{"formula": "ordered PbS₀.₂₅Se₀.₂₅Te₀.₅", "sg": "#25", "case": "+1.6% equibiaxial strain in (010), other strain components zero", "xc": "DFT (r2SCAN)", "orientationally averaged effective hole mass (harmonic average) [m₀]": 0.139}
{"formula": "B8 baria", "case": "-1.6% axial strain in the [11̄00] direction", "xc": "DFT (PBEsol)", "remark": "doubtful", "conduction-band effective mass [m₀]": 0.53, "measured": "unstrained BaO (phase not stated): electron mass = 0.59 m_e (600 K, Hall mobility)"}